{"formula": "Zr6ON2", "sg": "Pnnm", "case": "(012) surface", "xc": "r2SCAN", "E_surf [J m-2]": 2.18}
{"formula": "Co4Ga11Mn9", "sg": "C2/m", "case": "(20-1) facet", "xc": "r2SCAN", "remark": "perhaps lowered by a distortion", "E_surf [J m-2]": 1.27}
{"formula": "tricarbon disulfide", "sg": "Cmce", "case": "(110) facet", "xc": "r2SCAN+rVV10", "E_surf [J m-2]": 0.12}
{"formula": "Bi3GaPd12", "sg": "P4/mmm", "case": "(112) facet", "xc": "r2SCAN", "E_surf [J m-2]": 1.12}
{"formula": "Al5CoFe4", "sg": "P4/mmm", "case": "(105) facet", "xc": "r2SCAN", "E_surf [J m-2]": 2.07}
{"formula": "Au3BaPd2", "sg": "P6/mmm", "case": "(20-21) facet", "xc": "r2SCAN", "E_surf [J m-2]": 1.02}
{"formula": "HfGe2", "sg": "Cmcm", "case": "(010) surface", "xc": "r2SCAN", "E_surf [J m-2]": 1.31}
{"formula": "Bi3Pd12Zn", "sg": "P4/mmm", "case": "(114) facet", "xc": "r2SCAN", "E_surf [J m-2]": 1.07}
{"formula": "Ag4In4WO4(SeO4)7", "sg": "Cm", "case": "(100) surface", "xc": "r2SCAN", "E_surf [J m-2]": 0.39}
{"formula": "Ir2Si", "sg": "Pnma", "case": "(112) facet", "xc": "LDA", "E_surf [J m-2]": 2.54}
{"formula": "K2MgSnTe4", "sg": "I-42m", "case": "(110) surface", "xc": "r2SCAN+rVV10", "remark": "may be polar", "E_surf [J m-2]": 0.72}
{"formula": "orthorhombic beryllium silicon nitride", "sg": "Pna2_1", "case": "(110) facet", "xc": "r2SCAN", "E_surf [J m-2]": 2.44}
{"formula": "As6Rh7Y4", "sg": "Im-3m", "case": "(100) facet", "xc": "r2SCAN", "E_surf [J m-2]": 1.59}
{"formula": "Eu3HgO", "sg": "Pm-3m", "case": "(211) facet", "xc": "r2SCAN+rVV10", "E_surf [J m-2]": 0.86}
{"formula": "CdZn15Si8O40", "sg": "P1", "case": "(20-1) surface", "xc": "r2SCAN", "E_surf [J m-2]": 0.70}
{"formula": "Ca6Pt5", "sg": "Immm", "case": "(013) facet", "xc": "r2SCAN", "E_surf [J m-2]": 0.87}